compound & space group & case & method & remark & result \\
\hline
CoPtSi$_2$(010) slab & Pmc2$_1$, no. 26 & 17.7 Å thin film & r²SCAN & - & average nearest-neighbour interatomic distance 2.278 Å; slab thickness d between the centres of the outermost atoms 16.45 Å; shortest interatomic contact 2.243 Å \\
FeB-type HfSi(001) slab & - & 7.8 Å thin film & r²SCAN & - & work function 4.08 eV \\
IrCoGeSi(100) slab & P2$_1$, no. 4 & 13.9 Å thin film & GGA-PBEsol & - & mean density of states in a window of roughly ±0.2 eV centred on E$_F$ 0.696 states/eV per atom \\
Pb$_2$SnSe$_3$ & P2/m, no. 10 & neutral Se vacancy (site 4 of 4), 24-atom cell, chemical potentials of the pure elements & vdW-DF-C09 & doubtful: it includes the strain energy of another functional's geometry & energy of formation 2.32 eV \\